Relaxed structures from a DFT study of interstitial F at the As core of the 30° Shockley partial in GaAs (F-43m)

They can include metastable forms and reference structures, such as a clean host or a free molecule. Learned potentials proposed many of the starting structures, and made any amorphous part.

The defect in the dipole's cell (As288FGa288, charge -2, net moment 0.7 μB), relaxed in r2SCAN:
577
Lattice="21.4436 -19.6645 0.9696 20.3312 19.6645 -0.8532 0 0 16.0337" pbc="T T T"
As 12.494 9.404 -0.366
Ga 28.724 10.23 -0.281
As 17.19 6.123 -0.188
As 24.151 6.122 -0.152
Ga 19.508 6.935 -0.152
Ga 26.456 6.939 -0.204
As 19.487 9.39 -0.162
As 26.427 9.389 -0.205
Ga 14.826 10.213 -0.234
Ga 21.802 10.205 -0.154
As 14.856 12.675 -0.206
Ga 17.244 3.666 -0.122
Ga 24.216 3.67 -0.099
As 21.805 12.66 -0.117
Ga 17.186 13.488 -0.129
Ga 24.115 13.479 -0.142
As 24.136 15.931 -0.061
Ga 15.123 0.37 0.03
Ga 22.028 0.397 0.042
As 17.252 15.944 -0.04
Ga 19.581 16.777 -0.011
Ga 26.861 -2.858 0.23
Ga 12.983 -2.866 0.283
As 31.645 -3.583 0.39
Ga 10.731 -6.29 0.48
Ga 31.625 -6.064 0.492
As 10.762 -3.888 0.497
As 8.394 -7.004 0.605
Ga 6.099 -2.895 0.738
Ga 34 -2.808 0.865
As 6.109 -0.427 0.91
Ga 3.88 0.441 0.991
As 41.218 -0.424 1.107
Ga 38.931 0.411 1.164
As 4.208 2.883 1.202
As 34.165 -0.364 1.281
Ga 6.577 3.677 1.264
As 6.635 6.138 1.365
Ga 34.487 3.75 1.506
As 34.526 6.191 1.537
Ga 8.982 6.929 1.548
Ga 11.328 10.253 1.613
As 11.418 2.786 1.668
As 32.188 2.997 1.674
As 13.684 6.121 1.714
Ga 29.908 7 1.674
As 29.892 9.437 1.699
Ga 13.727 3.659 1.788
Ga 27.678 3.681 1.848
As 27.622 6.136 1.791
Ga 16.01 6.937 1.801
As 15.999 9.397 1.783
As 22.96 9.387 1.846
Ga 18.322 10.21 1.84
Ga 25.269 10.202 1.809
As 25.262 12.651 1.843
As 9.56 -0.634 1.855
As 30.044 -0.406 1.948
As 18.428 2.852 1.905
As 25.383 2.856 1.908
Ga 20.738 3.666 1.917
As 20.677 6.12 1.86
Ga 22.988 6.934 1.853
As 18.339 12.667 1.877
Ga 20.658 13.486 1.899
As 23.223 -0.422 2.042
Ga 11.785 0.356 1.995
Ga 25.521 0.403 2.004
As 20.707 15.941 1.986
Ga 23.023 16.774 1.971
As 16.257 -0.42 2.083
Ga 18.556 0.401 2.052
As 18.725 -16.789 2.208
Ga 21.038 -15.96 2.174
As 21.106 -13.504 2.249
As 21.045 -3.688 2.183
Ga 16.4 -2.868 2.211
Ga 23.356 -2.873 2.186
Ga 16.499 -12.668 2.312
Ga 23.428 -12.687 2.258
As 16.503 -10.22 2.334
As 23.451 -10.23 2.284
Ga 18.812 -9.406 2.287
Ga 25.777 -9.417 2.327
As 18.791 -6.955 2.269
As 25.77 -6.959 2.299
Ga 14.156 -6.151 2.348
Ga 21.103 -6.14 2.252
As 14.11 -3.704 2.294
As 28.053 -3.677 2.277
Ga 30.373 -2.819 2.318
Ga 28.095 -6.134 2.371
Ga 9.56 -3.021 2.44
Ga 32.171 0.656 2.375
As 30.449 -10.257 2.475
Ga 11.878 -9.437 2.47
As 11.863 -6.999 2.502
As 32.795 -6.933 2.531
Ga 7.234 -6.2 2.625
As 7.249 -3.761 2.686
Ga 35.135 -6.149 2.757
As 35.193 -3.691 2.847
Ga 7.477 0.404 2.794
Ga 37.547 -2.889 2.944
As 2.813 -0.427 2.998
Ga 0.536 0.419 3.048
As 37.789 -0.435 3.152
Ga 35.507 0.368 3.247
As 7.786 2.825 3.259
As 35.614 2.858 3.461
Ga 10.169 3.572 3.601
As 10.162 6.064 3.58
Ga 33.379 6.993 3.563
As 12.495 9.403 3.644
Ga 31.082 3.85 3.689
As 31.05 6.264 3.681
Ga 12.489 6.925 3.693
Ga 28.737 10.228 3.725
As 14.922 2.847 3.84
As 28.841 2.863 3.839
As 17.187 6.121 3.823
Ga 26.463 6.95 3.801
As 19.489 9.391 3.846
As 26.433 9.4 3.802
Ga 14.825 10.218 3.776
As 14.848 12.682 3.806
As 21.916 2.852 3.93
Ga 17.244 3.664 3.891
Ga 24.217 3.67 3.906
As 24.158 6.124 3.854
Ga 19.507 6.935 3.857
Ga 21.805 10.209 3.854
As 21.817 12.666 3.89
Ga 17.179 13.488 3.885
Ga 24.131 13.488 3.866
As 24.181 15.945 3.942
As 19.762 -0.42 4.047
Ga 22.056 0.4 4.033
Ga 28.915 0.382 3.973
As 17.235 15.944 3.981
Ga 19.562 16.775 4.005
As 12.741 -0.441 4.148
As 26.63 -0.421 4.05
Ga 15.056 0.399 4.069
As 22.175 -16.785 4.172
Ga 17.575 -15.964 4.231
Ga 24.507 -15.956 4.183
As 17.577 -3.692 4.209
As 24.533 -3.693 4.213
Ga 19.877 -2.871 4.177
Ga 26.849 -2.866 4.247
As 17.639 -13.506 4.298
As 24.583 -13.5 4.266
Ga 19.95 -12.685 4.262
Ga 26.919 -12.691 4.329
As 19.966 -10.229 4.288
As 26.952 -10.227 4.345
Ga 22.284 -9.413 4.285
As 15.328 -6.964 4.336
As 22.268 -6.959 4.265
Ga 17.631 -6.141 4.275
Ga 24.589 -6.147 4.289
Ga 12.946 -2.883 4.293
As 13.05 -10.239 4.442
Ga 15.35 -9.41 4.35
As 29.3 -6.933 4.401
As 31.661 -3.581 4.395
Ga 29.287 -9.408 4.454
Ga 10.678 -6.143 4.499
Ga 31.631 -6.065 4.497
As 10.646 -3.674 4.522
As 8.387 -6.992 4.614
Ga 6.17 -2.903 4.738
Ga 34.04 -2.845 4.858
As 6.396 -0.441 4.855
Ga 32.255 0.651 4.859
Ga 4.081 0.414 4.956
As 41.147 -0.425 5.143
Ga 38.862 0.415 5.21
As 4.242 2.872 5.2
As 34.378 -0.43 5.277
Ga 6.596 3.668 5.263
As 6.647 6.133 5.363
Ga 34.509 3.756 5.486
As 34.534 6.196 5.547
Ga 8.992 6.922 5.55
As 32.226 2.977 5.638
Ga 11.328 10.254 5.621
As 11.388 2.781 5.699
As 13.678 6.111 5.728
Ga 29.902 7.009 5.712
As 29.89 9.445 5.72
Ga 13.719 3.644 5.815
Ga 27.669 3.686 5.826
As 27.617 6.141 5.799
Ga 16.006 6.934 5.811
As 15.999 9.394 5.789
Ga 18.324 10.208 5.848
Ga 25.27 10.2 5.819
As 30.242 -0.349 5.942
As 18.439 2.854 5.911
As 25.375 2.856 5.916
Ga 20.747 3.668 5.925
As 20.681 6.122 5.867
Ga 22.992 6.935 5.858
As 22.961 9.387 5.854
As 25.26 12.648 5.857
As 18.345 12.665 5.882
Ga 20.665 13.488 5.903
As 16.309 -0.423 6.044
Ga 18.596 0.404 6.029
Ga 25.483 0.402 6.04
As 20.721 15.943 5.984
Ga 23.038 16.782 5.966
As 23.196 -0.424 6.064
As 18.711 -16.787 6.222
Ga 21.029 -15.958 6.188
As 21.041 -3.689 6.196
Ga 16.411 -2.874 6.204
Ga 23.351 -2.874 6.197
Ga 11.621 0.372 6.222
As 21.101 -13.502 6.26
Ga 16.504 -12.665 6.318
Ga 23.423 -12.68 6.269
As 16.505 -10.218 6.346
As 23.451 -10.223 6.293
Ga 18.813 -9.405 6.299
Ga 25.78 -9.41 6.337
As 18.79 -6.954 6.283
As 25.778 -6.95 6.308
Ga 14.165 -6.16 6.344
Ga 21.101 -6.141 6.263
As 14.122 -3.712 6.28
As 28.076 -3.657 6.281
Ga 30.402 -2.783 6.316
Ga 11.879 -9.44 6.448
As 11.869 -7.003 6.449
Ga 28.106 -6.119 6.377
As 30.452 -10.262 6.481
As 32.791 -6.933 6.542
Ga 7.231 -6.206 6.645
Ga 9.528 -3 6.639
As 7.228 -3.77 6.732
Ga 35.13 -6.148 6.776
As 35.176 -3.688 6.882
As 2.873 -0.417 6.936
Ga 37.525 -2.879 6.965
Ga 0.584 0.419 7.004
Ga 7.351 0.421 6.979
As 37.702 -0.418 7.207
As 9.529 -0.614 7.259
Ga 35.408 0.446 7.337
As 7.759 2.845 7.285
As 35.597 2.903 7.482
Ga 10.157 3.587 7.635
As 10.157 6.074 7.595
Ga 33.371 7 7.571
Ga 31.084 3.732 7.675
As 31.069 6.184 7.68
Ga 12.487 6.93 7.704
As 12.496 9.406 7.651
Ga 28.725 10.233 7.737
As 14.952 2.848 7.849
As 28.812 2.888 7.837
As 17.197 6.13 7.83
Ga 26.457 6.941 7.813
As 26.429 9.392 7.812
Ga 14.829 10.215 7.783
As 14.857 12.677 7.811
Ga 29 0.443 7.907
As 21.916 2.851 7.942
Ga 17.26 3.677 7.897
Ga 24.218 3.672 7.917
As 24.153 6.124 7.864
Ga 19.515 6.941 7.865
As 19.491 9.395 7.855
Ga 21.806 10.209 7.863
As 21.81 12.664 7.9
Ga 17.188 13.489 7.888
Ga 24.121 13.484 7.876
As 26.7 -0.408 8.026
As 17.253 15.944 7.977
As 24.147 15.936 7.955
Ga 19.584 16.778 8.006
As 12.971 -0.459 8.11
As 19.737 -0.417 8.066
Ga 15.215 0.407 8.053
Ga 22.033 0.398 8.053
As 22.19 -16.784 8.172
Ga 17.576 -15.958 8.247
Ga 24.522 -15.96 8.183
As 17.565 -3.688 8.221
As 24.542 -3.685 8.218
Ga 19.868 -2.869 8.187
Ga 26.861 -2.857 8.247
As 17.638 -13.501 8.31
As 24.588 -13.502 8.266
Ga 19.95 -12.683 8.273
Ga 26.926 -12.699 8.331
As 19.97 -10.227 8.298
Ga 22.287 -9.41 8.295
As 15.316 -6.962 8.35
As 22.274 -6.955 8.273
Ga 17.622 -6.139 8.285
Ga 24.594 -6.14 8.296
Ga 12.989 -2.913 8.299
As 26.953 -10.233 8.351
Ga 15.339 -9.41 8.36
As 29.296 -6.934 8.409
As 31.644 -3.583 8.408
As 13.029 -10.216 8.454
Ga 29.286 -9.409 8.458
Ga 10.735 -6.29 8.499
Ga 31.625 -6.065 8.508
As 10.756 -3.885 8.516
As 8.397 -7.001 8.623
Ga 6.111 -2.884 8.758
Ga 33.999 -2.808 8.882
As 6.17 -0.42 8.935
Ga 3.927 0.435 9.001
As 41.22 -0.424 9.124
Ga 38.932 0.412 9.181
As 4.222 2.882 9.218
As 34.162 -0.364 9.298
Ga 6.59 3.675 9.288
As 6.64 6.139 9.38
Ga 34.487 3.75 9.523
As 34.526 6.192 9.555
Ga 8.985 6.935 9.559
Ga 11.33 10.255 9.629
As 11.435 2.796 9.699
As 32.188 2.997 9.691
As 13.691 6.127 9.733
Ga 29.909 7.003 9.691
As 29.893 9.441 9.717
As 9.611 -0.604 9.796
Ga 13.741 3.666 9.815
As 27.623 6.139 9.808
Ga 16.016 6.943 9.82
As 16.003 9.402 9.8
Ga 25.274 10.209 9.827
As 18.439 2.856 9.925
As 25.383 2.857 9.925
Ga 20.746 3.671 9.935
Ga 27.678 3.682 9.865
As 20.682 6.124 9.877
Ga 22.993 6.939 9.87
As 22.965 9.392 9.863
Ga 18.326 10.213 9.857
As 18.342 12.67 9.894
As 25.27 12.659 9.861
Ga 20.662 13.489 9.915
As 30.042 -0.406 9.965
Ga 25.52 0.404 10.02
As 20.713 15.944 10.002
Ga 23.03 16.778 9.987
As 16.305 -0.418 10.104
As 23.222 -0.42 10.058
Ga 11.81 0.377 10.078
Ga 18.591 0.406 10.069
As 18.727 -16.789 10.225
Ga 21.04 -15.959 10.191
As 21.045 -3.686 10.2
Ga 16.411 -2.869 10.227
Ga 23.356 -2.871 10.202
As 21.107 -13.504 10.266
Ga 16.498 -12.668 10.329
Ga 23.429 -12.687 10.275
As 23.451 -10.229 10.301
Ga 18.812 -9.405 10.304
Ga 25.777 -9.416 10.344
As 18.792 -6.954 10.287
As 25.769 -6.958 10.316
Ga 21.103 -6.138 10.269
As 14.121 -3.707 10.318
As 28.052 -3.677 10.294
Ga 30.372 -2.819 10.335
As 16.503 -10.219 10.351
Ga 14.159 -6.154 10.366
Ga 28.095 -6.134 10.388
Ga 32.169 0.656 10.392
As 30.45 -10.253 10.488
Ga 11.876 -9.426 10.491
As 11.862 -6.985 10.527
As 32.795 -6.932 10.548
Ga 9.57 -2.974 10.46
Ga 7.242 -6.186 10.645
As 7.263 -3.746 10.704
Ga 35.136 -6.149 10.773
Ga 7.566 0.41 10.845
As 35.193 -3.691 10.863
Ga 37.547 -2.889 10.96
As 2.831 -0.423 11.003
Ga 0.55 0.419 11.058
As 37.788 -0.435 11.167
Ga 35.506 0.368 11.263
As 7.803 2.837 11.28
As 35.614 2.857 11.477
Ga 10.176 3.597 11.625
As 10.162 6.083 11.589
Ga 33.378 6.995 11.58
Ga 31.082 3.85 11.706
As 31.05 6.265 11.698
Ga 12.491 6.93 11.71
As 12.497 9.407 11.661
Ga 28.741 10.238 11.743
As 17.193 6.128 11.84
Ga 26.465 6.954 11.818
As 26.436 9.406 11.819
Ga 14.827 10.22 11.792
As 14.849 12.684 11.823
As 14.939 2.853 11.86
As 21.919 2.854 11.949
As 28.84 2.864 11.856
Ga 17.254 3.673 11.91
Ga 24.219 3.672 11.924
As 24.161 6.127 11.871
Ga 19.511 6.94 11.875
As 19.492 9.396 11.863
Ga 21.808 10.213 11.871
As 21.82 12.669 11.907
Ga 17.18 13.489 11.901
Ga 24.133 13.492 11.882
Ga 28.913 0.383 11.99
As 17.236 15.945 11.997
As 24.184 15.948 11.959
Ga 19.564 16.775 12.02
As 19.77 -0.418 12.074
As 26.628 -0.42 12.068
Ga 15.113 0.407 12.086
Ga 22.061 0.402 12.054
As 22.181 -16.784 12.188
Ga 17.575 -15.964 12.247
Ga 24.514 -15.958 12.199
As 17.58 -3.691 12.229
As 24.532 -3.692 12.23
Ga 19.879 -2.869 12.195
As 12.833 -0.426 12.157
As 17.639 -13.505 12.315
As 24.586 -13.501 12.281
Ga 19.95 -12.684 12.279
Ga 26.922 -12.69 12.344
As 19.966 -10.228 12.305
Ga 22.284 -9.412 12.302
As 22.267 -6.957 12.282
Ga 17.632 -6.14 12.292
Ga 24.588 -6.146 12.306
Ga 12.956 -2.864 12.313
Ga 26.848 -2.866 12.264
As 26.952 -10.226 12.361
Ga 15.351 -9.408 12.368
As 15.329 -6.963 12.357
As 29.3 -6.932 12.418
As 31.66 -3.581 12.412
As 13.05 -10.235 12.459
Ga 29.287 -9.407 12.469
Ga 10.678 -6.101 12.523
Ga 31.631 -6.064 12.514
As 8.394 -6.98 12.632
As 10.642 -3.624 12.555
F 9.841 0.042 12.72
Ga 6.174 -2.892 12.755
Ga 34.039 -2.845 12.875
As 6.402 -0.434 12.868
Ga 32.254 0.651 12.876
Ga 4.091 0.411 12.969
As 41.151 -0.424 13.151
Ga 38.865 0.414 13.223
As 4.245 2.871 13.217
As 34.378 -0.429 13.293
Ga 6.6 3.669 13.279
As 6.648 6.134 13.379
Ga 34.508 3.755 13.502
As 34.534 6.196 13.562
Ga 8.991 6.928 13.564
Ga 11.328 10.256 13.638
As 11.371 2.828 13.703
As 32.226 2.977 13.654
As 13.675 6.104 13.744
Ga 29.903 7.011 13.729
As 29.891 9.447 13.737
Ga 13.717 3.634 13.832
Ga 27.669 3.687 13.843
As 27.617 6.142 13.816
Ga 16.002 6.932 13.828
As 15.998 9.393 13.806
Ga 25.269 10.201 13.836
Ga 11.29 0.384 13.933
As 18.44 2.854 13.931
As 25.376 2.857 13.934
Ga 20.747 3.669 13.943
As 20.682 6.122 13.884
Ga 22.992 6.935 13.875
As 22.961 9.387 13.871
Ga 18.323 10.207 13.864
As 25.258 12.648 13.874
As 18.344 12.664 13.899
Ga 20.663 13.487 13.919
As 30.241 -0.349 13.958
As 20.718 15.943 14
Ga 23.035 16.782 13.98
As 16.314 -0.421 14.081
As 23.195 -0.423 14.086
Ga 18.596 0.404 14.059
Ga 25.483 0.403 14.059
As 18.712 -16.787 14.237
Ga 21.029 -15.958 14.202
As 21.041 -3.688 14.215
Ga 16.407 -2.871 14.22
Ga 23.35 -2.874 14.215
As 21.102 -13.502 14.275
Ga 16.504 -12.665 14.335
Ga 23.424 -12.68 14.284
As 23.452 -10.223 14.309
Ga 18.813 -9.404 14.316
As 18.789 -6.953 14.301
As 25.778 -6.95 14.324
Ga 21.1 -6.14 14.281
As 14.119 -3.707 14.304
As 28.076 -3.658 14.298
Ga 30.401 -2.782 14.333
As 16.505 -10.217 14.364
Ga 25.78 -9.41 14.354
Ga 14.164 -6.151 14.363
Ga 28.106 -6.12 14.394
As 30.451 -10.258 14.499
Ga 11.877 -9.433 14.463
As 11.867 -6.994 14.463
As 32.791 -6.931 14.559
Ga 7.229 -6.205 14.66
As 7.223 -3.771 14.749
Ga 9.51 -2.962 14.69
Ga 35.13 -6.147 14.793
As 35.176 -3.687 14.899
As 2.864 -0.416 14.945
Ga 37.526 -2.878 14.981
Ga 0.578 0.419 15.017
Ga 7.319 0.408 15.007
As 37.704 -0.418 15.222
As 7.743 2.836 15.304
As 9.459 -0.604 15.41
Ga 35.41 0.445 15.352
As 35.597 2.903 15.498
Ga 10.137 3.591 15.645
As 10.149 6.077 15.612
Ga 33.372 6.999 15.586
Ga 31.084 3.732 15.691
As 31.07 6.184 15.696
Ga 12.483 6.926 15.718
Ga 29.001 0.443 15.924
As 14.937 2.828 15.864
As 28.813 2.888 15.854
As 12.858 -0.446 15.997
As 26.702 -0.409 16.044
As 21.914 2.85 15.96
As 19.732 -0.419 16.094
As 22.186 -16.785 16.187
Ga 24.518 -15.959 16.195
As 17.561 -3.686 16.24
As 24.542 -3.686 16.236
Ga 19.864 -2.869 16.206
Ga 17.576 -15.959 16.263
As 17.638 -13.501 16.326
As 24.588 -13.502 16.281
Ga 19.95 -12.683 16.289
Ga 26.926 -12.699 16.347
As 19.97 -10.227 16.314
Ga 22.287 -9.411 16.311
As 22.274 -6.956 16.29
Ga 17.62 -6.137 16.304
Ga 24.594 -6.141 16.313
As 26.953 -10.233 16.368
Ga 15.339 -9.408 16.377
As 15.315 -6.96 16.367
As 29.296 -6.934 16.427
As 13.029 -10.218 16.466
Ga 29.286 -9.409 16.477
